Calculated properties

trigonal Re<sub>2</sub>SSe<sub>2</sub>Te [#156] was studied in r2SCAN (remark: doubtful: it includes the strain energy of another functional's geometry), where its enthalpy of formation equals -0.07 eV per atom.
Ga4AlNAs4 [R3m] was studied in GFN1-xTB (tight binding), where its B<sub>0</sub> equals 64 GPa.
Within RPBE, rhombohedral Mn<sub>2</sub>NiAuSb<sub>2</sub> [#160] (remark: doubtful: it includes the strain energy of another functional's geometry) is found to have an enthalpy of formation of -0.11 eV per atom.
Within PBE, orthorhombic Cu<sub>3</sub>TaSe<sub>2</sub>S<sub>2</sub> [#35] (biaxially strained by +2% in the (001) plane) is found to have a V/N of 23.2 Å³/atom.
Within GFN1-xTB (tight binding), trigonal Ga<sub>2</sub>PAs [#156] (pressurized to 3 GPa) (remark: without LO-TO splitting) is found to have a top zone-centre optical mode of 326 cm^-1.
SnZnS2 [P-4m2] was studied in PET-OMat-S (machine-learned potential), where its enthalpy of formation equals -0.41 eV per atom.
Within PBE, trigonal Ba<sub>2</sub>SrZr<sub>2</sub>SnO<sub>9</sub> [#156] (biaxially strained by -1% in the (0001) plane) is found to have a strain energy of 2.872 meV atom⁻¹ and a mean biaxial stress (tension positive) of -2.923 GPa.
BaSrHf2O6 [Pmm2] (+3% biaxial strain in the (100) plane, other dimensions held) was studied in PBE+rVV10L, where its effective mass of electrons equals 0.86 m_0.